Simulation summary

Zn3Cr4(PO4)6 (P-1) by r2SCAN+U => net magnetic moment μ 0.0 μB/atom
Sr3TeSe2 (Immm) by r2SCAN+rVV10 => effective mass of electrons 0.39 m₀
KNdW2O8 (C2/m) by r2SCAN shifted to the HSE06 gap (remark: 4f levels left out) => photon energy at which the direct absorption coefficient reaches 1 μm⁻¹ 5.31 eV, calculated offset of the absorption onset above the band gap 0.13 eV, photon energy at which the direct absorption coefficient reaches 10 μm⁻¹ 5.47 eV, direct absorption coefficient at 589 nm 0.00 per μm, photovoltaic efficiency limit of a 0.5 μm film from direct optical transitions 0.0 %
FeCo5Ga4 (P4/mmm) by r2SCAN => volume dependence of the magnetic moment, ∂ln m/∂ln V 1.08, inverse volume compressibility 185 GPa
Yb2FeC4 (Ibam) by r2SCAN => mean net atomic charge of Yb from Bader analysis 1.63 e, mean net atomic charge of Fe from Bader analysis 0.73 e, mean net atomic charge of C from Bader analysis -1.00 e
BaMo6Se8 (R-3) by r2SCAN => reflectivity at 450 nm 40 %, reflectivity at 550 nm 40 %, reflectivity at 633 nm 34 %, reflectivity at 650 nm 35 %
PdUSe3 (Pnma) by HSE06 => calculated energy gap 0.5 eV
Ti2CrPt2CuAl2 (P-4m2) by r2SCAN => stiffness matrix element C11 322 GPa, stiffness matrix element C12 96.9 GPa, stiffness matrix element C13 146 GPa, stiffness matrix element C33 254 GPa, stiffness matrix element C44 109 GPa, stiffness matrix element C66 65.7 GPa
HfZr3Nb (P-1) by r2SCAN => mean net atomic charge of Hf from Bader analysis -0.18 e, mean net atomic charge of Zr from Bader analysis 0.29 e, mean net atomic charge of Nb from Bader analysis -0.69 e
Y3BC3 (P4/mmm) by r2SCAN => principal EFG component V_zz at the B site -3.34 ×10²¹ V/m², boron electric field gradient (EFG) asymmetry parameter 0.00, magnitude of C_Q(B) 3.28 MHz, highest nuclear quadrupole resonance frequency of boron 1.64 MHz
YMgZr2N (P4/mmm) by r2SCAN => absorption cross section per particle volume (C_abs/V) for a small sphere immersed in water, 400 to 700 nm 16 μm²/μm³, absorption cross section per particle volume (C_abs/V) for a small sphere immersed in water, 700 to 1350 nm 6.5 μm²/μm³
FeRh2Ir8 (C2/m) by r2SCAN => modulus of rigidity (G) 196 GPa, elastic modulus (E) 492 GPa, Poisson's ratio ν 0.25, D_calc 19.5 g/cm³, inverse volume compressibility 334 GPa, universal anisotropy index A^U 0.26